r²SCAN ΔSCF on r²SCAN+rVV10 geometries run on a-HfO2 functionalized with OH at 6.7 groups/nm², C atom (bonded to 3 H and Si; one of 3 alike) of intact adsorbed SiMe3F, coverage 0.84 per nm² (remark: not checked against measurements; one small patch, and a learned potential made the glass) finished: core-level C 1s binding-energy shift (relative to C bonded to 3 H and Si in gaseous SiMe3F) = -0.83 eV, initial-state part of the C 1s shift (relative to C bonded to 3 H and Si in gaseous SiMe3F) = 0.29 eV, final-state (screening) part of the C 1s shift (relative to C bonded to 3 H and Si in gaseous SiMe3F) = -1.12 eV
r²SCAN ΔSCF on r²SCAN+rVV10 geometries run on amorphous SiO2 with 4.1 OH per nm², C atom (in a molecule with no bond to the surface; bonded to H, N and 2 C; one of 2 alike) of intact adsorbed SiH3(NiPr2), coverage 0.69 per nm² (remark: not checked against measurements; one small patch, and a learned potential made the glass; the surface is metastable, as it has a lower form; at best metastable, as a reacted form is lower) finished: core-level C 1s binding-energy shift (relative to C bonded to H, N and 2 C in gaseous SiH3(NiPr2)) = 0.14 eV